{"compound": "isolated V⁰–Ge⁰ atom pair", "system": "lowest state found, referenced to the free atoms", "method": "scalar-relativistic ωB97M-V", "remark": "not checked against measurements", "interaction energy (1.2 Å apart) [eV]": 40.37, "interaction energy (1.3 Å apart) [eV]": 25.58, "interaction energy (1.4 Å apart) [eV]": 16.12, "interaction energy (1.5 Å apart) [eV]": 9.814, "interaction energy (1.6 Å apart) [eV]": 5.646, "interaction energy (1.8 Å apart) [eV]": 1.206}